Simulation summary

[DFT (LDA)] hexagonal La₂O₃ (remark: doubtful): effective mass of electrons = 1.30 m_0
[TPSS] CoFe₃ (space group Cmmm, no. 65), +1.5% [001] uniaxial strain: density of states within about 0.2 eV of the Fermi energy = 0.827 states/eV per atom, Fermi-surface average of v_F = 3.450 10⁵ m/s, DOS spin polarization near E_F = 3.17 %, highest spin moment of any atom = 2.353 Bohr magnetons